First-principles data

* WNiO4 (P21/c), (010) slab, d_slab = 7.0 Å: HSE largest on-site spin moment 1.723 μ_B
* Al6C3N2 (R-3m), Re replacing Al (Re(Al)) (next to 1 N), 1/24 substitution: r2SCAN+D3(BJ) (remark: doubtful: the result may have an error that comes from the set-up or the analysis) largest on-site spin moment 0.042 μ_B
* Cu2InAlTe4 (I-4), Ge substituting for In, 1 in 5: DSH largest on-site spin moment 0.133 μ_B
* In2CrSe4 (Imma): HSE12s largest on-site spin moment 3.658 μ_B
* Al5Cr (C2/c), Pb replacing Al (Pb(Al)) (next to 9 Al and 3 Cr), 1/30 substitution: GGA-PBEsol (remark: doubtful) largest on-site spin moment 0.321 μ_B
* CrCs2F6 (Fm-3m), (110) slab, d_slab = 6.3 Å: GGA-PBEsol largest on-site spin moment 1.676 μ_B
* TiLiP2O7 (P21): r2SCAN+rVV10 largest on-site spin moment 0.765 μ_B
* Cu2LaF6 (C2/m), (110) slab, d_slab = 7.4 Å: GGA-PBEsol largest on-site spin moment 0.465 μ_B
* Ba2PoMnO6 (Fm-3m): AM05+U (remark: not the ground state) largest on-site spin moment 3.193 μ_B
* Mg3MnN3 (P-3): DFT-LDA largest on-site spin moment 1.854 μ_B
* FeMnSi (P3m1): SCAN (remark: not the ground state; doubtful) largest on-site spin moment 2.647 μ_B
* monoclinic WMgO4, Br replacing O (Br(O)) (next to 1 W), 1/16 substitution: r2SCAN+D3(BJ) (remark: doubtful: differences from other cells or methods may come from unequal k-meshes, smearings or other settings) largest on-site spin moment 0.421 μ_B